Simulation summary

crystal, case, method, remark, result
an isolated pair of neutral P and Cr atoms, "lowest electronic state found, relative to the separate atoms", scalar-relativistic CCSD(T), not checked against measurements, two-body interaction energy at 0.5 Å separation 762.4 eV; two-body interaction energy at 0.6 Å separation 451.3 eV; two-body interaction energy at 0.7 Å separation 283.0 eV; two-body interaction energy at 0.8 Å separation 173.2 eV; two-body interaction energy at 0.9 Å separation 104.4 eV; two-body interaction energy at 1 Å separation 63.84 eV
pair of neutral Te and Ba atoms in vacuum, "lowest electronic state found, relative to the separate atoms", scalar-relativistic LDA, not checked against measurements, two-body interaction energy at 0.8 Å separation 787.5 eV; two-body interaction energy at 0.9 Å separation 506.2 eV; two-body interaction energy at 1 Å separation 330.8 eV; two-body interaction energy at 1.1 Å separation 222.7 eV; two-body interaction energy at 1.2 Å separation 153.9 eV; two-body interaction energy at 1.3 Å separation 107.9 eV
pair of neutral Pd and Cd atoms in vacuum, "lowest electronic state found, relative to the separate atoms", scalar-relativistic r2SCAN, not checked against measurements, two-body interaction energy at 1.4 Å separation 43.51 eV; two-body interaction energy at 1.5 Å separation 27.69 eV; two-body interaction energy at 1.6 Å separation 17.21 eV; two-body interaction energy at 1.8 Å separation 5.855 eV; two-body interaction energy at 2 Å separation 1.143 eV; two-body interaction energy at 2.2 Å separation -0.648 eV
pair of neutral Br and Rh atoms in vacuum, "lowest electronic state found, relative to the separate atoms", scalar-relativistic ωB97M-V, not checked against measurements; the basis may hold a barely bound electron too tightly, two-body interaction energy at 0.35 Å separation 6477.1 eV; two-body interaction energy at 0.4 Å separation 4567.3 eV
pair of neutral Sc and Ag atoms in vacuum, "lowest electronic state found, relative to the separate atoms", scalar-relativistic PBE0, not checked against measurements, two-body interaction energy at 0.6 Å separation 976.3 eV; two-body interaction energy at 0.7 Å separation 553.9 eV; two-body interaction energy at 0.8 Å separation 323.5 eV; two-body interaction energy at 0.9 Å separation 197.3 eV; two-body interaction energy at 1 Å separation 124.6 eV; two-body interaction energy at 1.1 Å separation 80.40 eV
an isolated pair of neutral Mg and Y atoms, "lowest electronic state found, relative to the separate atoms", scalar-relativistic LDA, not checked against measurements, two-body interaction energy at 1.8 Å separation 6.023 eV; two-body interaction energy at 2 Å separation 3.085 eV; two-body interaction energy at 2.2 Å separation 1.400 eV; two-body interaction energy at 2.4 Å separation 0.455 eV; two-body interaction energy at 2.6 Å separation -0.018 eV; two-body interaction energy at 2.8 Å separation -0.262 eV
pair of neutral Na and Hf atoms in vacuum, "lowest electronic state found, relative to the separate atoms", scalar-relativistic CCSD(T), "not checked against measurements; lacks spin-orbit coupling, which matters here", two-body interaction energy at 1.5 Å separation 13.37 eV; two-body interaction energy at 1.6 Å separation 9.361 eV; two-body interaction energy at 1.8 Å separation 4.891 eV; two-body interaction energy at 2 Å separation 2.715 eV; two-body interaction energy at 2.2 Å separation 1.526 eV; two-body interaction energy at 2.8 Å separation -0.086 eV
pair of neutral B and Sn atoms in vacuum, "lowest electronic state found, relative to the separate atoms", scalar-relativistic CCSD(T), not checked against measurements, two-body interaction energy at 0.9 Å separation 72.39 eV; two-body interaction energy at 1 Å separation 46.99 eV; two-body interaction energy at 1.1 Å separation 30.85 eV; two-body interaction energy at 1.2 Å separation 20.10 eV; two-body interaction energy at 1.3 Å separation 12.70 eV; two-body interaction energy at 1.4 Å separation 7.537 eV